First-principles data

TiAg (space group P-3m1) (4 + 4 superlattice) was studied in DFT (LDA), where its DOS near E_F (about ±0.4 eV) equals 0.854 states/eV per atom.
Within DFT-r2SCAN, BaSr2Cu6Ga3 (space group C2/m) (remark: doubtful) is found to have a DOS near E_F (about ±0.4 eV) of 0.515 states/eV per atom.
Within HISS, Zr4V3CrGe4 (space group C2/m) (at 5 GPa) is found to have a DOS near E_F (about ±0.4 eV) of 0.288 states/eV per atom.
Within DFT (LDA), MnIn (space group Pm-3m) (remark: not the ground state) is found to have a DOS near E_F (about ±0.4 eV) of 1.325 states/eV per atom and a largest atomic spin magnetic moment of 3.025 μB.